Q: What does SevenNet-l3i5 (machine-learned potential) give for GaIn5As3Sb3 in Pmm2, No. 25?
A: The Debye temperature Θ_D from the average sound velocity is 189.2 K.